r2SCAN meta-GGA gives polar orthorhombic (Pca21) ZrO2 with Sc on 6.25% of the cation sites and compensating vacancies on 1.56% of the O sites (stress-free, one quasi-random Zr30Sc2O63 cell, single domain, axis 1 the long one and 3 along the polarization as counted from fluorite) (remark: not checked against measurements) a C44 of 79 GPa, a C55 of 76 GPa and a C66 of 110 GPa.
ωB97M-V//ωB97X-D3(BJ) gives gaseous RuCl2(CO)4 (name: tetracarbonyldichlororuthenium) a spin degeneracy of the electronic ground state of 1.